First-principles data

clean Rh(111) surface, surface Rh atom (bonded to 9 Rh, and to O of the adsorbate; level with the adsorbate-free surface's top heavy atom; one of 2 alike) beside intact adsorbed CF3COOH, adsorbate coverage of 1.01 per nm² by RPBE ΔSCF on r2SCAN+rVV10 geometries (remark: its lab check passed, but had no case like this) -> Rh 3d5/2 binding energy (referenced to the Fermi level, calibrated to one measured line) 306.98 eV, Rh 3d5/2 chemical shift referenced to the substrate's own Rh 3d5/2 line -0.24 eV